Rb2Zn2OSe2 in C2/m, +1% uniaxial strain along [100]
functional: HSE06
calculated energy gap: 2.98 eV

Ta3Ru4Cu in Pmmm, +4.5% axial strain in the [001] direction
functional: HSE06
calculated energy gap: 0.00 eV

Sc2PN in P4/mmm, at 1.5 GPa
functional: HSE06
calculated energy gap: 0.00 eV

CGeSi in C2/m
functional: HSE06
calculated energy gap: 0.00 eV

BeZnSeTe in Pmm2, +1.5% uniaxial strain along [001], other dimensions held
functional: LDA
calculated energy gap: 1.34 eV

Ru3Al in Fm-3m, same cell size and shape as Fe3Al
functional: HSE06
calculated energy gap: 0.00 eV

ZrMoZn4 in F-43m, ε_biax = +1% in the (111) plane, all other strains zero
functional: PBEsol
calculated energy gap: 0.00 eV

Sr2Hf3O8 in C2/m, at 1.5 GPa
functional: evGW@r2SCAN
calculated energy gap: 7.12 eV

AlAs, strained +3.6% in shear between [001] and [110]
functional: HSE06
calculated energy gap: 1.93 eV
observed: unstrained AlAs (F-43m): band gap 2.13 eV (indirect)

LaAu in Cmcm
functional: HSE06
calculated energy gap: 0.00 eV

GaPbIO6 in P312, under biaxial strain of +0.5% in the (0001) plane
functional: LDA
calculated energy gap: 1.65 eV

GeTiO4 in P2/c, on the lattice of GeSiO4
functional: r2SCAN
calculated energy gap: 3.14 eV